First-principles data

missing oxygen atom near the interface of o-Hf0.5Zr0.5O2(100) on a-SiO2, 1.9 Å from interface 1 on the amorphous SiO2 side; HSE06 (remark: one site in one model; the defect moves or rebonds away from this site; a nearby site is lower; a lower state of another sort isn't counted; this method missed its lab check); trap level Et(+2/0) referenced to EV of orthorhombic Hf0.5Zr0.5O2: 2.43 eV
oxygen-vacancy–nitrogen complex near the interface of o-Hf0.5Zr0.5O2(100) grown on a-Al2O3, 0.0 Å from interface 1 on the amorphous Al2O3 side; r2SCAN (remark: one site in one model; the same calculation in HSE06 missed its lab check); trap level Et(+2/+1) referenced to EV of orthorhombic Hf0.5Zr0.5O2: 1.09 eV; trap level Et(+1/0) referenced to EV of orthorhombic Hf0.5Zr0.5O2: 1.44 eV; trap level Et(0/-1) referenced to EV of orthorhombic Hf0.5Zr0.5O2: 1.74 eV